* Ta2VSi2 (P4/mbm), (100) surface plane, 6.4 Å thick layer: r²SCAN mean distance to the closest neighbouring atom 2.494 angstrom, film thickness (nucleus to nucleus) 5.206 angstrom, shortest interatomic distance d_min 2.448 angstrom
* Ta2Se (P4/nmm), two-dimensional crystal, 1-layer-thick film: r²SCAN+D3(BJ) mean distance to the closest neighbouring atom 2.726 angstrom, vertical height h between the lowest and highest atoms 7.223 angstrom, cell parameter a 3.362 angstrom
* Si4C (I4_1/amd), (101) surface plane, 10.4 Å thick layer: r²SCAN mean distance to the closest neighbouring atom 2.064 angstrom, film thickness (nucleus to nucleus) 9.470 angstrom, shortest interatomic distance d_min 1.831 angstrom
* CdHg2ZnS4 (I-42m), (100) surface plane, 11.5 Å thick layer: HSE mean distance to the closest neighbouring atom 2.368 angstrom, film thickness (nucleus to nucleus) 11.87 angstrom, shortest interatomic distance d_min 2.259 angstrom
* Ag2CdP2S6 (C2/c), two-dimensional crystal, 2L: HSE06+D3 mean distance to the closest neighbouring atom 2.164 angstrom, vertical height h between the lowest and highest atoms 10.32 angstrom, average interlayer spacing 6.746 angstrom
* CsK2OsO4 (I-4m2), (100) surface plane, 12.8 Å thick layer: r²SCAN mean distance to the closest neighbouring atom 2.186 angstrom, film thickness (nucleus to nucleus) 11.47 angstrom, shortest interatomic distance d_min 1.796 angstrom
* Rb2Cd2OSe2 (C2/m), (010) surface plane, 6.4 Å thick layer: HSE mean distance to the closest neighbouring atom 2.444 angstrom, film thickness (nucleus to nucleus) 4.842 angstrom, shortest interatomic distance d_min 2.022 angstrom
* La2Ni2Sn (P4/mbm), (100) surface plane, 7.5 Å thick layer: r²SCAN mean distance to the closest neighbouring atom 2.578 angstrom, film thickness (nucleus to nucleus) 6.535 angstrom, shortest interatomic distance d_min 2.383 angstrom